Computed values

According to SevenNet-l3i5+D3(BJ) (machine-learned potential), Li2GaAlGe2 (space group R3m) has a volume per atom of 17.5 Å³/atom.